Simulation summary

Task: estimate the HSE06 result for SnCdPbTe3(010) (Imm2) (9.4 Å thick) (remark: doubtful: it includes the strain energy of another functional's geometry).
Answer: specific surface energy 0.19 J m-2

Q: What does HSE06 give for the (10-10) surface of Zr3PtNi2Zn3 (P-62m) (18.0 Å film) (remark: doubtful: it includes the strain energy of another functional's geometry)?
A: The specific surface energy is 2.12 J m-2.

Q: What does r²SCAN-L give for delafossite AlCuO2(11-20) (R-3m) (8.5 Å thick) (remark: doubtful: it includes the strain energy of another functional's geometry)?
A: The specific surface energy is 1.47 J m-2.

Q: What does r²SCAN give for Pd3Pt5(110) (P4/mmm) (7.8 Å thick)?
A: The specific surface energy is 1.94 J m-2.

Task: estimate the PBEsol result for the (100) surface of LiFeCl4 (I-4) (5.6 Å film).
Answer: specific surface energy 0.08 J m-2

Q: What does WC give for Cu5Mg(100) (C2/m) (15.5 Å thick) (remark: doubtful: it includes the strain energy of another functional's geometry)?
A: The specific surface energy is 2.15 J m-2.

Q: What does PBEsol give for RuTi2Si2(100) (P4/mbm) (9.2 Å thick)?
A: The specific surface energy is 2.49 J m-2.

Q: What does BEEF-vdW give for AuIrLa3(110) (Cmcm) (11.9 Å thick) (remark: doubtful: it includes the strain energy of another functional's geometry)?
A: The specific surface energy is 0.90 J m-2.